DFT results

formula  functional  remark  BDE at 298 K [kJ/mol]  reaction entropy at 298 K and 1 bar [J/(mol K)]
gas-phase reaction ZnCpMe → ZnMe + Cp  PBE0-D3(BJ)  not checked against measurements  291.4  185